DFT results

We ran rev-vdW-DF2 on CH3O adsorbed on Al/Co-terminated CoAl(110) (remark: this method missed its lab check) and found that its formation energy (against CH4(g), H2O(g) and H2(g)) is 0.02 eV.

We ran HSE06 on an interstitial H atom near the interface of an Al₂O₃ layer on Si(001) (0.2 Å into the Si from interface 2, the lower (001) face of Si against Al2O3, bonded to 1 O at charge +1, bonded to 1 Si at charge -1, Fermi level at the VBM of Si, against H2 molecules) (remark: one site in one model; not checked against measurements) and found that its formation energy (charge 0) is 1.22 eV and its formation energy (charge -1) is 1.23 eV.

We ran rev-vdW-DF2 on CCH₂CH₂C adsorbed on the Ir(211) surface (remark: this method missed its lab check) and found that its formation energy (against CH4(g) and H2(g)) is 2.52 eV.

When molecular H₂ trapped interstitially in an amorphous In/Ga/Zn oxide, In:Ga:Zn = 1:2:1 (mean over sites beside voids, Fermi level at the conduction band minimum, against H2 gas) is calculated with HSE06 (remark: a learned potential made the glass; not checked against measurements), the formation energy (charge 0, where H2 stays whole) is 0.21 eV.